Simulation summary

Q: What does DFT (LDA) give for MgHF [I4_1md] (remark: doubtful: it includes the strain energy of another functional's geometry)?
A: The energy relative to the Pmn21 ordering is -3.002 meV per atom.

Task: estimate the WC result for Cu3AsS4 [Pc] (remark: doubtful: it includes the strain energy of another functional's geometry).
Answer: energy relative to the Pmn21 ordering 41.51 meV per atom

Task: estimate the LAK result for RuPN [Cm] (remark: doubtful: it includes the strain energy of another functional's geometry).
Answer: energy relative to the Pmn21 ordering 60.72 meV per atom

Task: estimate the DFT-HSE06 result for Li2SOH2 [Pm].
Answer: energy relative to the Pmn21 ordering 24.21 meV per atom

Task: estimate the B1WC result for SnSSe [Cmc2_1] (remark: doubtful: it includes the strain energy of another functional's geometry).
Answer: energy relative to the Pmn21 ordering 9.012 meV per atom

Task: estimate the DFT-PBEsol result for SiCP2 [P1].
Answer: energy relative to the Pmn21 ordering -126.9 meV per atom

Q: What does DFT-PBEsol give for Mg2GaSbN4 [Pm]?
A: The energy relative to the Pmn21 ordering is 65.05 meV per atom.

Q: What does PBE0 give for Pb3SnS4 [P4/mmm] (P4/mmm-ordered) (remark: doubtful: it includes the strain energy of another functional's geometry)?
A: The energy relative to the Pmn21 ordering is 15.86 meV per atom.

Task: estimate the DFT (LDA) result for Zn4SSe3 [Pc] (remark: doubtful: it includes the strain energy of another functional's geometry).
Answer: energy relative to the Pmn21 ordering 2.172 meV per atom

Task: estimate the DFT-HSE06 result for Cu2ZnSnS4 [Pm] (remark: doubtful: it includes the strain energy of another functional's geometry).
Answer: energy relative to the Pmn21 ordering 51.76 meV per atom

Q: What does PET-MAD-S 1.6 (machine-learned potential) give for PdPtB [P2/m]?
A: The energy relative to the Pmn21 ordering is -7.095 meV per atom.

Q: What does N12-SX give for Mg2TiSiN4 [Pmc2_1] (remark: doubtful: it includes the strain energy of another functional's geometry)?
A: The energy relative to the Pmn21 ordering is -13.14 meV per atom.

Q: What does DFT (LDA) give for Li3TaO4 [P-42_1m] (remark: doubtful: it includes the strain energy of another functional's geometry)?
A: The energy relative to the Pmn21 ordering is 23.73 meV per atom.

Q: What does PBEsol+D3(BJ) give for Cd4S3Se [Pc] (remark: doubtful: it includes the strain energy of another functional's geometry)?
A: The energy relative to the Pmn21 ordering is 1.319 meV per atom.

Q: What does PET-OMAD-S (machine-learned potential) give for AgInS2 [P-4m2]?
A: The energy relative to the Pmn21 ordering is -62.07 meV per atom.